Crystal; Case; Method; Remark; Ionization energy [eV]
SnGeSe2; two-dimensional crystal; r2SCAN; doubtful: it relaxed to a cell whose proportions differ from the given one's by over 8%; 5.18
Ge2PBr; two-dimensional crystal, isotropic in-plane strain of -1.2%; HSE06; -; 5.81